LAK on r2SCAN geometries predicts that a Ga atom (with a share of the trapped electrons; neighbours O at 1.95, 2.04 and 2.15 Å; nearest metal Ga at 2.50 Å; 1.75 Å from the defect) at an O vacancy holding one H (charge -1; as H on metal; the missing O was bonded to 3 Ga; nearest metals Ga at 1.8 Å, Ga at 1.8 Å, Ga at 2.0 Å, Ga at 3.3 Å and Ga at 3.6 Å) in amorphous indium-gallium oxide (1:5 In:Ga) (remark: such values missed their lab check; a learned potential made the glass; metals trap two of the electrons, and in HSE06 such forms are almost never as stable as charge +1) has a gallium-71 quadrupolar coupling C_Q of -27.0 MHz and an EFG tensor asymmetry of 0.49.